Calculated properties

* single Ru adatom on the W(110) surface whose outermost layer is one-quarter Au: transition-state theory on PBEsol with r2SCAN+rVV10's prefactor (remark: not checked against measurements; the adatom is metastable, as it's lower once it enters or rearranges the surface; the added element's arrangement is assumed; the prefactor is assumed, and may be tenfold off) adatom-surface atom exchange rate per path at 25 °C 0.0019 s⁻¹, adatom-surface atom exchange rate per path at 100 °C 2.2 s⁻¹, adatom-surface atom exchange rate per path at 250 °C 6500 s⁻¹, adatom-surface atom exchange rate per path at 400 °C 560000 s⁻¹
* single Mo adatom on the Co(0001) surface whose outermost layer is one-quarter Sb: transition-state theory on RPBE (remark: not checked against measurements; the adatom is metastable, as it's lower once it enters or rearranges the surface; the added element's arrangement is assumed; the prefactor is assumed, and may be tenfold off) adatom-surface atom exchange rate per path at 25 °C 12000 s⁻¹, adatom-surface atom exchange rate per path at 100 °C 550000 s⁻¹, adatom-surface atom exchange rate per path at 250 °C 4.1e+07 s⁻¹, adatom-surface atom exchange rate per path at 400 °C 4.5e+08 s⁻¹
* a single Cu adatom on Cu(100) with Ta in a quarter of its top layer: transition-state theory on PBEsol with r2SCAN+rVV10's prefactor (remark: not checked against measurements; the adatom is partly embedded, or the surface buckles under it; the added element's arrangement is assumed; the prefactor is assumed, and may be tenfold off) adatom-surface atom exchange rate per path at 25 °C 4.3e+08 s⁻¹, adatom-surface atom exchange rate per path at 100 °C 2.8e+09 s⁻¹, adatom-surface atom exchange rate per path at 250 °C 2.3e+10 s⁻¹, adatom-surface atom exchange rate per path at 400 °C 7.3e+10 s⁻¹
* single Mo adatom on the Ta(110) surface whose outermost layer is one-quarter Co: transition-state theory on r2SCAN+rVV10 with PBEsol's prefactor (remark: not checked against measurements; the adatom is metastable, as it's lower once it enters or rearranges the surface; the slab's magnetism may be an artefact; the added element's arrangement is assumed; the prefactor is assumed, and may be tenfold off) adatom-surface atom exchange rate per path at 25 °C 9.3e+06 s⁻¹, adatom-surface atom exchange rate per path at 100 °C 1.3e+08 s⁻¹, adatom-surface atom exchange rate per path at 250 °C 2.6e+09 s⁻¹, adatom-surface atom exchange rate per path at 400 °C 1.3e+10 s⁻¹